First-principles data

PBEsol ΔSCF on r2SCAN+rVV10 geometries gives a C atom (bonded to 2 H, C and Al; C-C 1.53 Å, C-Al 1.96 Å) of intact adsorbed AlEt3 on bare amorphous InGaZnO4 (coverage 0.86 per nm²) (remark: its lab check passed, but had no case like this; one small patch, and a learned potential made the glass; at best metastable, as a reacted form is lower) a C 1s BE (vs. E_vac of the adsorbate-free surface, one-point calibration to experiment) of 289.15 eV.